Simulation summary

Task: estimate the optB88-vdW//r2SCAN+rVV10 result for tricarbonyl(cycloheptatriene)molybdenum adsorbed on a full inhibitor layer of butylphosphonic acid (bound by BuPO3H2 + OH* → PC4H10O3* + H2O; 3.4 per nm²), less one molecule per cell, on a-SiO2 (4.1 OH/nm²) (surface cell area 1.45 nm²) (remark: not checked against measurements; one patch of a glass that a learned potential made; the slab has a lower form).
Answer: adsorption energy for molecular (undissociated) adsorption, negative if favourable -1.03 eV